O interstitial at the coincidence-site interface between Si-terminated NiSi₂(111) and Ta-terminated WC-type TaN(0001), 1 solute per 0.88 nm², 7:12 surface unit cell match, twist angle 10.9°, TaN strain -1% and -1% by DFT-r2SCAN (remark: not checked against measurements; an idealized interface, with no sites tried inside the TaN; the host has moments that may be an artifact; the conductor would break within itself first) => bulk-to-free-surface segregation energy of an interstitial solute, bulk NiSi₂ to NiSi₂ fracture surface (negative ⇒ segregation favoured) -1.34 eV